Simulation summary

r2SCAN meta-GGA gives BiInIrO$_{6}$ (space group P-31c) a bulk elastic modulus of 121 GPa.
r2SCAN meta-GGA predicts that Ag$_{3}$Sn (space group Pmm2) has a real part of the dielectric function at 633 nm of -14 and an imaginary part of the dielectric constant at a wavelength of 633 nm of 18.
r2SCAN meta-GGA gives Al$_{2}$Cu$_{9}$Ga (space group P4/mmm) a (ρλ)_max (worst transport axis) of 7.72 ×10⁻¹⁶ Ω m².
r²SCAN+rVV10 predicts that AgAsF$_{6}$Se$_{3}$ (space group C2/m) has an As–F nearest-neighbor distance of 1.73 angstrom, a Se–Se nearest-neighbor distance of 2.34 angstrom and an Ag–Se nearest-neighbor distance of 2.63 angstrom.
r²SCAN+rVV10 predicts that BiPSi (space group P3m1) has a bulk elastic modulus of 42 GPa.
r²SCAN+U predicts that F$_{12}$KLi$_{3}$Ni$_{4}$ (space group Im-3) has an effective mass of electrons of 8.80 mₑ.
r2SCAN meta-GGA gives Mg6PtCu2 (space group Immm) a Cu–Cu nearest-neighbor distance of 2.40 angstrom, a Mg–Cu nearest-neighbor distance of 2.59 angstrom and a Mg–Pt nearest-neighbor distance of 2.75 angstrom.
r2SCAN meta-GGA predicts that Ir$_{2}$LaPSn (space group P4/nmm) has an average Bader volume of La of 20.7 Å3, an average Bader volume of Ir of 21.8 Å3, an average Bader volume of Sn of 18.8 Å3 and an average Bader volume of P of 15.1 Å3.
r2SCAN meta-GGA gives CsNb$_{2}$NdO$_{7}$ (space group P4/mmm) an effective hole mass parallel to the ab plane of 1.8 mₑ.
r2SCAN meta-GGA gives pyrochlore Bi$_{2}$O$_{7}$Rh$_{2}$ a reflectivity for light of wavelength 450 nm of 28 %, a reflectivity for light of wavelength 550 nm of 20 %, a reflectivity for light of wavelength 633 nm of 13 % and a reflectivity for light of wavelength 650 nm of 13 %.
r2SCAN meta-GGA predicts that the Mössbauer hyperfine parameters of 151Eu in EuGe$_{2}$MgNi$_{2}$ (space group P-3m1) has a δ$_{IS}$ (Eu, rel. to EuF$_{3}$) of -8.7 mm/s, a quadrupole coupling eQV_zz at the Eu site of -4.24 mm/s, a V$_{zz}$ at the Eu nucleus of -3.37 ×10²¹ V/m² and a quadrupole asymmetry parameter for europium of 0.04.
HSE06 hybrid DFT predicts that AsLa$_{2}$LiO$_{6}$ (space group C2/m) has a calculated band gap E$_{g}$ of 5.37 eV.
r2SCAN meta-GGA gives AgCa$_{2}$Sn$_{5}$ (space group I-42m) a bulk elastic modulus of 39 GPa.
r2SCAN meta-GGA predicts that CaCu$_{2}$F$_{8}$Pb (space group I-4) has a density of states effective mass for electrons of 11 mₑ, a N$_{c}$ at 300 K of 9.6e+20 cm⁻³, an energy separation to the next conduction band of the same spin of 3.48 eV, an exchange splitting between the conduction band minima of the two spin channels of 0.04 eV, an effective mass of a hole (m*$_{h}$) of 4.0 mₑ and a hole DOS effective mass of 7.4 mₑ.
HSE06 hybrid DFT predicts that Cl$_{7}$Cu$_{2}$K$_{2}$ (space group P-1) has a calculated smallest direct gap of 0.84 eV.
r2SCAN meta-GGA gives GaNi$_{15}$Ti$_{4}$ (space group P4/mmm) a V$_{zz}$ at the Ga nucleus of 0.28 ×10²¹ V/m², a quadrupole asymmetry parameter for gallium of 0.00, a magnitude of e²qQ/h at the Ga site of 1.15 MHz and a highest pure quadrupole resonance frequency of gallium of 0.577 MHz.